Simulation summary

The etch reaction NiCl2(s) + 2 Htfac(g) → Ni(tfac)2(g) + 2 HCl(g) (tfac = trifluoroacetylacetonate) of solid NiCl2 (R-3m) was studied in ωB97M-V//r²SCAN+rVV10 (remark: only r2SCAN+rVV10 has a lab check's verdict; another spin state is close in energy), where its net reaction energy per atom removed equals 2.06 eV.

Within RPBE//r²SCAN+rVV10, the reaction Al* + 3 F* + Hacnac(g) → Al vacancy + AlF2(acnac)(g) + HF(g) (acnac = 4-iminopent-2-en-2-olate) at a top Al atom (originally bonded to 5 F) on α-AlF3(01-12) at its fivefold site (1.92 nm² cell) (remark: r2SCAN+rVV10 missed its lab check on which materials etch) is found to have a net reaction energy per atom removed of 2.45 eV.

Within r²SCAN+rVV10, the reaction Hf* + 4 F* + 2 HCOOH(g) → Hf vacancy + HfF2(HCOO)2(g) + 2 HF(g) at a top Hf atom (originally bonded to 6 F) on HfF4(100) (1.52 nm² cell) (remark: this method missed its lab check on which materials etch) is found to have a net reaction energy per atom removed of 3.94 eV.

Within ωB97M-V//r²SCAN+rVV10, the reaction Co* + 2 Cl* + Hacac(g) → Co vacancy + CoCl(acac)(g) + HCl(g) at a top Co atom (originally bonded to 5 Cl) on CoCl2(10-14) (1.49 nm² cell) (remark: r2SCAN+rVV10 missed its lab check on which materials etch) is found to have a net reaction energy per atom removed of 2.76 eV.

The reaction Hf* + 4 F* + HCOOH(g) → HfF3(HCOO)(g) + HF(g) at the added Hf atom (originally bonded to 6 F) on HfF4(100) with a single HfF4 unit added (1.52 nm² cell) was studied in RPBE//r²SCAN+rVV10 (remark: r2SCAN+rVV10 missed its lab check on which materials etch), where its net reaction energy per atom removed equals 0.28 eV.

Within RPBE//r²SCAN+rVV10, the reaction Zr* + 4 F* + 3 SiBr4(g) → Zr vacancy + ZrFBr3(g) + 3 SiFBr3(g) at a top Zr atom (originally bonded to already come out onto the surface, 6.4 Å from its site, and has 6 F) on m-ZrO2(-111) fluorinated to 18.0 F per nm² (in a rebuilt form of the surface, 1.33 nm² cell) (remark: r2SCAN+rVV10 missed its lab check on which materials etch; the surface has many rebuilt forms, and lower ones may exist; the surface is metastable, as it has a lower form) is found to have a net reaction energy per atom removed of 0.23 eV.

Within RPBE//r²SCAN+rVV10, the reaction Zn* + 2 F* + 2 Hdmae(g) → Zn vacancy + Zn(dmae)2(g) + 2 HF(g) (dmae = 2-dimethylaminoethoxide) at a top Zn atom (originally bonded to 4 F and 1 O) on fluorinated wurtzite ZnO(10-10), with 11.9 F per nm² (1.34 nm² cell) (remark: r2SCAN+rVV10 missed its lab check on which materials etch; the surface is metastable, as it has a lower form) is found to have a net reaction energy per atom removed of 1.74 eV.

The reaction Cd* + 2 F* + Al(CH3)3(g) → Cd vacancy + CdF(CH3)(g) + AlF(CH3)2(g) at a top Cd atom (originally bonded to 7 F) on CdF2(111) (1.50 nm² cell) was studied in rev-vdW-DF2//r²SCAN+rVV10 (remark: r2SCAN+rVV10 missed its lab check on which materials etch), where its net reaction energy per atom removed equals 2.06 eV.